Computed values

Q: What does r²SCAN+rVV10 give for adsorbed SiH2Cl2 on the NH-terminated TiN(111) surface, with NH groups occupying all of the next N positions (undissociated, 1.08 molecules/nm²) (remark: an idealized termination)?
A: The d_min(Cl_ads···H_surf), nonbonded is 2.80 Å, the largest adsorption-induced change in Si-Cl bond length is 0.005 Å and the largest adsorption-induced change in Si-H bond length is 0.001 Å.

Q: What does r²SCAN+rVV10 give for SiCl4/θ-TaN(0001) with a full monolayer of NH on the next-layer N positions (undissociated, 1.12 molecules/nm²) (remark: an idealized termination)?
A: The d_min(Cl_ads···H_surf), nonbonded is 2.76 Å and the largest adsorption-induced change in Si-Cl bond length is 0.001 Å.